Relaxed structures from a DFT study of the ligand transfer F* + HBr → Br* + HF, which hands Br to the added Zr atom (originally bonded to 6 F) on β-ZrF4(100) with one added ZrF4 unit

They can include metastable forms and reference structures, such as a clean host or a free molecule. Learned potentials proposed many of the starting structures, and made any amorphous part.

A slab (BrF131Zr33), relaxed in r2SCAN+rVV10 with the first 54 atoms held:
165
Lattice="12.5928 0 0 3.1541 12.1914 0 0 0 30" pbc="T T F"
F 8.293 0.229 6.013
F 3.203 1.425 6
F 3.574 6.325 6.014
F 11.076 7.521 6
F 10.513 4.226 6.604
F 6.764 6.041 6.618
F 5.794 10.322 6.604
F 14.638 12.137 6.618
F 1.495 4.386 6.896
F 9.369 10.482 6.896
F 5.878 0.895 7.079
F 13.751 6.991 7.079
F 4.005 3.724 7.285
F 11.879 9.819 7.285
Zr 4.113 1.719 7.613
Zr 2.83 5.574 7.57
Zr 11.987 7.815 7.613
Zr 10.704 11.67 7.57
F 10.845 2.102 8.087
F 6.126 8.197 8.088
F 8.74 5.354 8.188
F 4.021 11.45 8.188
F 11.486 5.972 8.32
F 6.767 12.068 8.32
F 4.787 5.819 8.4
F 12.66 11.915 8.4
Zr 11.532 0.152 8.48
Zr 10.416 4.125 8.471
Zr 6.812 6.248 8.48
Zr 5.697 10.221 8.471
F 7.436 0.999 9.049
F 2.662 2.151 9
F 2.717 7.094 9.049
F 10.536 8.247 9.001
F 0.376 1.393 9.327
F 5.309 2.244 9.284
F 8.855 3.015 9.265
F 12.305 3.808 9.312
F 6.688 4.335 9.289
F 8.249 7.488 9.327
F 13.182 8.34 9.285
F 4.135 9.111 9.265
F 7.586 9.904 9.312
F 14.561 10.431 9.289
F 2.225 4.56 9.396
F 10.1 10.656 9.396
F 10.72 0.757 10.428
Zr 7.088 2.545 10.386
Zr 1.327 2.974 10.4
F 10.132 5.055 10.414
F 6.001 6.853 10.428
Zr 2.369 8.641 10.386
Zr 9.201 9.069 10.4
F 5.413 11.15 10.414
F 14.054 7.055 11.426
F 11.027 9.435 11.402
F 6.186 0.982 11.455
F 1.844 1.196 11.456
F 8.639 1.622 11.486
F 3.1 3.366 11.491
F 8.04 4.023 11.467
F 9.711 7.303 11.457
F 3.922 7.736 11.509
F 3.323 10.138 11.475
F 8.675 10.733 11.54
F 12.29 2.455 11.566
F 5.621 3.497 11.556
F 13.411 4.635 11.558
F 7.548 8.557 11.55
F 13.519 9.578 11.574
F 12.232 0.097 12.346
Zr 9.381 5.384 12.332
F 7.49 6.166 12.293
Zr 10.609 1.466 12.366
F 10.303 3.482 12.368
Zr 5.89 7.558 12.367
F 5.585 9.597 12.42
Zr 4.673 11.488 12.351
F 5.089 5.702 12.82
F 11.389 5.684 12.775
F 6.68 11.815 12.769
F 13.008 11.781 12.78
F 10.6 11.347 12.966
Zr 12.144 9.926 13.117
F 4.628 1.796 13.206
Zr 4.301 3.809 13.176
F 2.685 5.186 13.215
Zr 13.393 5.994 13.172
F 12.439 7.893 13.19
Zr 8.699 12.095 13.172
F 2.217 7.459 13.824
F 10.411 9.035 13.824
F 9.351 6.718 13.95
F 1.498 0.609 13.993
F 9.292 1.799 13.974
F 2.609 2.803 13.965
F 13.048 4.028 14.04
F 8.659 4.326 14.012
F 7.142 7.878 14.019
F 4.638 7.952 14.046
F 8.351 10.214 14.028
F 6.917 1.225 14.063
F 11.8 1.834 14.089
F 6.267 3.63 14.053
F 3.87 10.407 14.068
F 13.972 9.766 14.152
Zr 0.977 2.31 15.132
F 4.182 4.431 15.131
F 12.875 6.262 15.111
Zr 8.885 8.403 15.084
Zr 3.046 8.798 15.107
F 11.846 10.85 15.071
F 4.918 0.224 15.165
Zr 7.853 2.755 15.153
F 10.751 7.658 15.797
F 9.627 3.143 16.133
F 3.519 6.906 16.061
F 7.239 9.191 16.1
F 2.68 1.435 16.203
F 1.92 3.808 16.239
F 14.034 8.204 16.226
F 0.238 0.688 16.259
F 8.274 0.927 16.254
F 6.13 2.303 16.321
F 9.701 9.963 16.256
F 7.501 4.39 16.429
F 15.035 10.433 16.416
F 12.165 3.07 16.491
F 8.351 6.964 16.47
F 4.606 9.154 16.487
Zr 11.181 11.182 17.009
Zr 4.549 1.195 17.064
Zr 3.352 5.11 17.051
F 5.429 5.486 17.135
Zr 12.371 7.235 17.126
F 12.148 9.41 17.083
F 6.842 11.486 17.218
F 11.46 5.411 17.27
F 14.071 5.92 17.358
F 6.297 0.001 17.486
F 4.062 3.175 17.477
F 13.074 11.762 17.668
Zr 6.114 9.694 17.843
Zr 15.162 11.812 17.898
Zr 10.712 3.502 17.986
Zr 7.311 5.812 17.977
F 6.23 7.619 17.994
F 4.5 11.189 18.032
F 9.186 4.95 18.247
F 10.583 7.731 18.231
F 8.085 9.526 18.444
F 11.724 1.52 18.451
F 9.303 2.372 18.627
F 13.058 7.686 18.828
F 4.385 1.076 18.934
F 3.509 5.379 18.903
F 10.66 10.358 18.873
F 6.697 4.795 19.423
F 8.281 7.119 19.395
F 11.629 3.984 19.56
F 14.928 10.979 19.562
F 5.708 9.581 19.675
Zr 9.571 8.712 19.771
F 8.746 9.899 20.982
Br 10.946 7.552 21.483
